Computed values

With LC-ωPBE-D3(BJ)/SMD//B3LYP-D4 with no outer waters, we obtain for the aqueous-phase ligand exchange between [TiF2(OH)2(H2O)2] and HF yielding [TiF3(OH)(H2O)2] + H2O (remark: not checked against measurements, and ωB97M-V/SMD's mean absolute error on binding constants is 8.1 log units) a log K value for the reaction at 25 °C of 9.2. Calculations on the aqueous equilibrium [VOF(OH)2] + HF + H2O ⇌ [VOF2(OH)(H2O)2] with ωB97M-V/C-PCM//B3LYP-D4 with no outer waters (remark: not checked against measurements, and ωB97M-V/SMD's mean absolute error on binding constants is 8.1 log units) yield a log K value for the reaction at 25 °C of 2.8. Calculations on the formation of [WOF5(OH)]²⁻ from [WO2F4]²⁻ and HF in aqueous solution with ωB97M-V/SMD//B3LYP-D4 with no outer waters (remark: not checked against measurements, and ωB97M-V/SMD's mean absolute error on binding constants is 8.1 log units) yield a log K value for the reaction at 25 °C of -6.3 and a standard reaction Gibbs energy at 25 °C of 35.9 kJ mol⁻¹. With PBE0-D3(BJ)/SMD//B3LYP-D4 with no outer waters, we obtain for the aqueous-phase ligand exchange between [TaO(OH)3(H2O)2] and H2O2 yielding [Ta(O2)(OH)3(H2O)2] + H2O (ligand, in any protonation state: peroxide) (remark: not checked against measurements, and ωB97M-V/SMD's mean absolute error on binding constants is 8.1 log units) a log K value for the reaction at 25 °C of 6.2. With r²SCAN-D4/SMD//B3LYP-D4 with no outer waters, we obtain for the reaction [Sb(OH)3] + C2H4O2 ⇌ [Sb(C2H3O2)(OH)2(H2O)] in aqueous solution (ligand, in any protonation state: acetate) (remark: not checked against measurements, and ωB97M-V/SMD's mean absolute error on binding constants is 8.1 log units) a log K value for the reaction at 25 °C of -1.4. With PBE0-D3(BJ)/SMD//B3LYP-D4 with no outer waters, we obtain for the ligand exchange [WO2(OH)2(H2O)2] + C2H2O4 → [WO(C2O4)(OH)2(H2O)] + 2 H2O in water (ligand, in any protonation state: oxalate) (remark: not checked against measurements, and ωB97M-V/SMD's mean absolute error on binding constants is 8.1 log units) a log K value for the reaction at 25 °C of 5.2. Calculations on [SiO2F(OH)]²⁻ + HF ⇌ [SiO2F2]²⁻ + H2O in water with ωB97M-V/SMD//B3LYP-D4 with 12 explicit outer waters (remark: not checked against measurements, and ωB97M-V/SMD's mean absolute error on binding constants is 1.8 log units) yield a log K value for the reaction at 25 °C of 6.0 and a standard reaction Gibbs energy at 25 °C of -34.3 kJ mol⁻¹. With r²SCAN-D4/SMD//B3LYP-D4 with no outer waters, we obtain for the aqueous-phase ligand exchange between [B(OH)3] and C2H4O2 yielding [B(C2H3O2)(OH)2] + H2O (ligand, in any protonation state: acetate) (remark: not checked against measurements, and ωB97M-V/SMD's mean absolute error on binding constants is 8.1 log units) a log K value for the reaction at 25 °C of -5.2. With r²SCAN-D4/SMD//B3LYP-D4 with 12 explicit outer waters, we obtain for the ligand exchange [Zr(OH)4(H2O)2] + H2O2 → [Zr(O2)(OH)2(H2O)2] + 2 H2O in water (ligand, in any protonation state: peroxide) (remark: not checked against measurements, and ωB97M-V/SMD's mean absolute error on binding constants is 1.8 log units) a log K value for the reaction at 25 °C of 1.8. Calculations on [SiO2(OH)2]²⁻ + C6H6O ⇌ [SiO2(C6H5O)(OH)]²⁻ + H2O in water (ligand, in any protonation state: phenolate) with ωB97M-V/SMD//B3LYP-D4 with no outer waters (remark: not checked against measurements, and ωB97M-V/SMD's mean absolute error on binding constants is 8.1 log units) yield a log K value for the reaction at 25 °C of -1.2 and a standard reaction Gibbs energy at 25 °C of 6.7 kJ mol⁻¹. With ωB97M-V/SMD//B3LYP-D4 with no outer waters, we obtain for the aqueous equilibrium [NbO(OH)4(H2O)]⁻ + C2H5NO2 ⇌ [NbO(C2H4NO2)(OH)3]⁻ + 2 H2O (ligand, in any protonation state: glycinate) (remark: not checked against measurements, and ωB97M-V/SMD's mean absolute error on binding constants is 8.1 log units) a log K value for the reaction at 25 °C of 6.4 and a standard reaction Gibbs energy at 25 °C of -36.6 kJ mol⁻¹. Calculations on the aqueous equilibrium [B(OH)4]⁻ + H3PO4 ⇌ [B(HPO4)(OH)2]⁻ + 2 H2O (ligand, in any protonation state: phosphate) with PBE0-D3(BJ)/SMD//B3LYP-D4 with no outer waters (remark: not checked against measurements, and ωB97M-V/SMD's mean absolute error on binding constants is 8.1 log units) yield a log K value for the reaction at 25 °C of 12.7. With PBE0-D3(BJ)/SMD//B3LYP-D4 with 12 explicit outer waters, we obtain for the aqueous equilibrium [Hf(OH)4(H2O)2] + NO3⁻ + H⁺ ⇌ [Hf(NO3)(OH)3(H2O)3] (ligand, in any protonation state: nitrate) (remark: not checked against measurements, and ωB97M-V/SMD's mean absolute error on binding constants is 1.8 log units) a log K value for the reaction at 25 °C of 1.8. Calculations on the aqueous ligand substitution [WO3(OH)]⁻ + C4H6O6 → [WO2(C4H4O6)(OH)]⁻ + H2O (ligand, in any protonation state: L-tartrate) with ωB97M-V/SMD//B3LYP-D4 with 12 explicit outer waters plus a DLPNO-CCSD(T) correction found without them (remark: not checked against measurements, and ωB97M-V/SMD's mean absolute error on binding constants is 1.8 log units) yield a log K value for the reaction at 25 °C of 7.1. With ωB97M-V/SMD//B3LYP-D4 with 12 explicit outer waters, we obtain for the aqueous equilibrium [WO4]²⁻ + H3PO4 + H2O ⇌ [WO2(HPO4)(OH)2(H2O)]²⁻ (ligand, in any protonation state: phosphate) (remark: not checked against measurements, and ωB97M-V/SMD's mean absolute error on binding constants is 1.8 log units) a log K value for the reaction at 25 °C of 6.8 and a standard reaction Gibbs energy at 25 °C of -38.9 kJ mol⁻¹. Calculations on the aqueous equilibrium [CrO2F3]⁻ + HF ⇌ [CrOF4(OH)]⁻ with ωB97M-V/SMD//B3LYP-D4 with 12 explicit outer waters (remark: not checked against measurements, and ωB97M-V/SMD's mean absolute error on binding constants is 1.8 log units; a relaxation didn't converge; a species often fell apart among outer waters) yield a log K value for the reaction at 25 °C of -22.8 and a standard reaction Gibbs energy at 25 °C of 129.9 kJ mol⁻¹. Calculations on the aqueous equilibrium [MoO3(OH)]⁻ + H3PO4 + H2O ⇌ [MoO2(HPO4)(OH)(H2O)2]⁻ (ligand, in any protonation state: phosphate) with ωB97M-V/SMD//B3LYP-D4 with 12 explicit outer waters (remark: not checked against measurements, and ωB97M-V/SMD's mean absolute error on binding constants is 1.8 log units) yield a log K value for the reaction at 25 °C of 1.5 and a standard reaction Gibbs energy at 25 °C of -8.8 kJ mol⁻¹. With LC-ωPBE-D3(BJ)/SMD//B3LYP-D4 with no outer waters, we obtain for the aqueous equilibrium [TeOF(OH)4]⁻ + HF ⇌ [TeOF2(OH)3]⁻ + H2O (remark: not checked against measurements, and ωB97M-V/SMD's mean absolute error on binding constants is 8.1 log units) a log K value for the reaction at 25 °C of 5.1. Calculations on the aqueous ligand substitution [Ge(OH)5]⁻ + C2H5NO2 → [Ge(C2H4NO2)(OH)4]⁻ + H2O (ligand, in any protonation state: glycinate) with LC-ωPBE-D3(BJ)/SMD//B3LYP-D4 with no outer waters (remark: not checked against measurements, and ωB97M-V/SMD's mean absolute error on binding constants is 8.1 log units) yield a log K value for the reaction at 25 °C of 3.9. Calculations on the formation of [Sn(C3H2O4)(OH)4]²⁻ and 2 H2O from [Sn(OH)6]²⁻ and C3H4O4 in aqueous solution (ligand, in any protonation state: malonate) with r²SCAN-D4/SMD//B3LYP-D4 with 12 explicit outer waters (remark: not checked against measurements, and ωB97M-V/SMD's mean absolute error on binding constants is 1.8 log units) yield a log K value for the reaction at 25 °C of 9.3. With LC-ωPBE-D3(BJ)/SMD//B3LYP-D4 with no outer waters, we obtain for the aqueous-phase ligand exchange between [SbF2(OH)(H2O)2] and HF yielding [SbF3(H2O)2] + H2O (remark: not checked against measurements, and ωB97M-V/SMD's mean absolute error on binding constants is 8.1 log units) a log K value for the reaction at 25 °C of 6.2. With ωB97M-V/SMD//B3LYP-D4 with no outer waters, we obtain for the ligand exchange [Ti(OH)4(H2O)2] + C4H7NO4 → [Ti(C4H6NO4)(OH)3(H2O)] + 2 H2O in water (ligand, in any protonation state: L-aspartate) (remark: not checked against measurements, and ωB97M-V/SMD's mean absolute error on binding constants is 8.1 log units) a log K value for the reaction at 25 °C of 7.3 and a standard reaction Gibbs energy at 25 °C of -41.6 kJ mol⁻¹. With PBE0-D3(BJ)/SMD//B3LYP-D4 with no outer waters, we obtain for the aqueous ligand substitution [WOF4(OH)]⁻ + HF → [WOF5]⁻ + H2O (remark: not checked against measurements, and ωB97M-V/SMD's mean absolute error on binding constants is 8.1 log units) a log K value for the reaction at 25 °C of 3.0. Calculations on the conversion of [VO2(H2O)4]⁺ plus C6H6O2 to [VO(C6H5O2)(OH)(H2O)2]⁺ plus 2 H2O in aqueous medium (ligand, in any protonation state: catecholate) with ωB97M-V/SMD//B3LYP-D4 with no outer waters (remark: not checked against measurements, and ωB97M-V/SMD's mean absolute error on binding constants is 8.1 log units) yield a log K value for the reaction at 25 °C of 0.5 and a standard reaction Gibbs energy at 25 °C of -2.7 kJ mol⁻¹. Calculations on the aqueous equilibrium [Si(OH)4] + C3H4O4 ⇌ [Si(C3H3O4)(OH)3] + H2O (ligand, in any protonation state: malonate) with ωB97M-V/C-PCM//B3LYP-D4 with no outer waters (remark: not checked against measurements, and ωB97M-V/SMD's mean absolute error on binding constants is 8.1 log units) yield a log K value for the reaction at 25 °C of -4.1. With LC-ωPBE-D3(BJ)/SMD//B3LYP-D4 with no outer waters, we obtain for the aqueous-phase ligand exchange between [NbOF3(H2O)2] and HF yielding [NbF4(OH)(H2O)] + H2O (remark: not checked against measurements, and ωB97M-V/SMD's mean absolute error on binding constants is 8.1 log units) a log K value for the reaction at 25 °C of 2.9. With ωB97M-V/SMD//B3LYP-D4 with 12 explicit outer waters, we obtain for the aqueous equilibrium [VO2F2]⁻ + HF + H2O ⇌ [VOF3(OH)(H2O)]⁻ (remark: not checked against measurements, and ωB97M-V/SMD's mean absolute error on binding constants is 1.8 log units) a log K value for the reaction at 25 °C of 0.7 and a standard reaction Gibbs energy at 25 °C of -3.8 kJ mol⁻¹. With r²SCAN-D4/SMD//B3LYP-D4 with 12 explicit outer waters, we obtain for [SiO2(OH)2]²⁻ + C3H6O3 ⇌ [SiO(C3H4O3)(OH)2]²⁻ + H2O in water (ligand, in any protonation state: L-lactate) (remark: not checked against measurements, and ωB97M-V/SMD's mean absolute error on binding constants is 1.8 log units) a log K value for the reaction at 25 °C of 4.2. With ωB97M-V/SMD//B3LYP-D4 with no outer waters, we obtain for the aqueous-phase ligand exchange between [B(OH)3] and C6H8O7 yielding [B(C6H6O7)(OH)(H2O)] + H2O (ligand, in any protonation state: citrate) (remark: not checked against measurements, and ωB97M-V/SMD's mean absolute error on binding constants is 8.1 log units) a log K value for the reaction at 25 °C of -3.5 and a standard reaction Gibbs energy at 25 °C of 19.8 kJ mol⁻¹. Calculations on the aqueous-phase ligand exchange between [Ge(OH)4] and C6H8O7 yielding [Ge(C6H6O7)(OH)2(H2O)] + H2O (ligand, in any protonation state: citrate) with ωB97M-V/SMD//B3LYP-D4 with no outer waters (remark: not checked against measurements, and ωB97M-V/SMD's mean absolute error on binding constants is 8.1 log units) yield a log K value for the reaction at 25 °C of -1.6 and a standard reaction Gibbs energy at 25 °C of 9.4 kJ mol⁻¹. With PBE0-D3(BJ)/SMD//B3LYP-D4 with 12 explicit outer waters, we obtain for the reaction [TiCl3(OH)(H2O)2] + Cl⁻ + H⁺ ⇌ [TiCl4(H2O)2] + H2O in aqueous solution (remark: not checked against measurements, and ωB97M-V/SMD's mean absolute error on binding constants is 1.8 log units) a log K value for the reaction at 25 °C of -7.4. Calculations on the ligand exchange [NbO(OH)3(H2O)2] + C5H8O2 → [NbO(C5H7O2)(OH)2(H2O)] + 2 H2O in water (ligand, in any protonation state: acetylacetonate) with ωB97M-V/SMD//B3LYP-D4 with 12 explicit outer waters (remark: not checked against measurements, and ωB97M-V/SMD's mean absolute error on binding constants is 1.8 log units) yield a log K value for the reaction at 25 °C of 6.4 and a standard reaction Gibbs energy at 25 °C of -36.5 kJ mol⁻¹.